ordered AlP0.625As0.375 [Pm] | SCAN (remark: doubtful: it includes the strain energy of another functional's geometry) | formation enthalpy: -0.70 eV per atom
FeAs4 [C2/m] | OFR2 (remark: doubtful: it includes the strain energy of another functional's geometry) | formation enthalpy: -0.15 eV per atom
ordered NbSe0.25S1.75 [P3m1] | r²SCAN-L (remark: doubtful: it includes the strain energy of another functional's geometry) | formation enthalpy: -1.13 eV per atom
FeHf4Si [P4/mcc] | SevenNet-l3i5 (machine-learned potential) | formation enthalpy: -0.46 eV per atom
Ga2Ag2SSe3 [C2] | HSE06 | formation enthalpy: -0.59 eV per atom
Hf2CoAu [P21/m] | rMS-RPBEl (remark: doubtful: it includes the strain energy of another functional's geometry) | formation enthalpy: -0.50 eV per atom
Cd2GeAs4 [Pnma] | r²SCAN+D3(BJ) | formation enthalpy: -0.13 eV per atom
GaBP2 [Cmmm] | r²SCAN-L | formation enthalpy: -0.22 eV per atom
Ti3Si2Ge4 [C2] | PET-MAD-S 1.6 (machine-learned potential) | formation enthalpy: -0.41 eV per atom
Sn2Pd2Y [P4/nmm] | PET-OMat-S (machine-learned potential) | formation enthalpy: -0.71 eV per atom
Hf3Zr2S6Te4 [Cm] | MACE-MPA-0 (machine-learned potential) (remark: doubtful: it includes the strain energy of another functional's geometry) | formation enthalpy: -1.26 eV per atom
ordered TiTe2.5Se0.5 [Pm] | SevenNet-l3i5 (machine-learned potential) (remark: doubtful: it includes the strain energy of another functional's geometry) | formation enthalpy: -0.56 eV per atom
AgCuBa2F12 [C2/m] | PBEsol | formation enthalpy: -2.12 eV per atom
TiSiC2 [P-4m2] | PBEsol | formation enthalpy: -0.04 eV per atom
CuPdZrMg [F-43m] | LDA (remark: doubtful: it includes the strain energy of another functional's geometry) | formation enthalpy: -0.42 eV per atom
SnMg2GeO6 [C2/m] | PBEsol | formation enthalpy: -2.10 eV per atom
Pt2GeBi [Pbcm] | rev-vdW-DF2 (remark: doubtful: it includes the strain energy of another functional's geometry) | formation enthalpy: -0.24 eV per atom
ordered GaP0.4As0.6 [Imm2] | mBEEF (remark: doubtful: it includes the strain energy of another functional's geometry) | formation enthalpy: -0.43 eV per atom
YGa3 [Pm-3m] | PBEsol | formation enthalpy: -0.60 eV per atom
Hf2Te3Se [Pm] | r²SCAN+D3(BJ) | formation enthalpy: -1.12 eV per atom
Ga4Ba9 [I4/m] | PBEsol | formation enthalpy: -0.25 eV per atom
Ti2SrBa2O7 [Cmmm] | HSE06 | formation enthalpy: -3.21 eV per atom
Hf3CdMg2N6 [P31m] | PBEsol | formation enthalpy: -1.25 eV per atom
Y8O3N3 [C222] | r2SCAN | formation enthalpy: -2.16 eV per atom